Computed values

Formula & Symmetry & System & Functional & D(E) averaged from about 0.4 eV below to about 0.4 eV above EF [states/eV per atom] \\
\hline
pentatantalum trisilicide & Fmmm & neutral V_Si defect (10-fold site), 32-atom cell & DFT-LDA & 0.380 \\